Calculations on SrAu2In [P63/mmc] with r²SCAN yield a formation energy from the elements of -0.64 eV atom⁻¹.

Calculations on Sc3O [R-3c] with r²SCAN yield a formation energy from the elements of -1.57 eV atom⁻¹.

With r2SCAN+rVV10, we obtain for RbCuTeSe3 [P21/m] a formation energy from the elements of -0.45 eV atom⁻¹.

With r²SCAN, we obtain for Ca3Au2Sb [P-3m1] a formation energy from the elements of -0.94 eV atom⁻¹.

Calculations on Rb2LiInF6 [Fm-3m] with r²SCAN yield a formation energy from the elements of -3.03 eV atom⁻¹.

With r²SCAN, we obtain for Mo3Al2Si4 [C2] a formation energy from the elements of -0.44 eV atom⁻¹.

Calculations on Zr2CuBi3 [P-4m2] with r²SCAN yield a formation energy from the elements of -0.24 eV atom⁻¹.

With r²SCAN, we obtain for Sr2CuAsN [P21/m] a formation energy from the elements of -0.82 eV atom⁻¹.

With r2SCAN+U, we obtain for Cs2CuNi3F12 [R-3m] a formation energy from the elements of -2.32 eV atom⁻¹.

With r2SCAN+U+rVV10, we obtain for Fr3Mn2I8 [R-3m] a formation energy from the elements of -1.15 eV atom⁻¹.

With r²SCAN, we obtain for Na4Sc3PuS8 [R-3m] a formation energy from the elements of -1.98 eV atom⁻¹.

With r²SCAN, we obtain for Pb(SeO3)2 [P21/c] a formation energy from the elements of -0.84 eV atom⁻¹.

Calculations on ThZr2F12 [C2/m] with r²SCAN yield a formation energy from the elements of -4.18 eV atom⁻¹.

Calculations on KScGeTe3 [P21/m] with r2SCAN+rVV10 yield a formation energy from the elements of -1.00 eV atom⁻¹.

With r²SCAN, we obtain for RaYbCuS3 [Cmcm] a formation energy from the elements of -1.81 eV atom⁻¹.

Calculations on Mg3Pd2Al9 [Immm] with r²SCAN yield a formation energy from the elements of -0.25 eV atom⁻¹.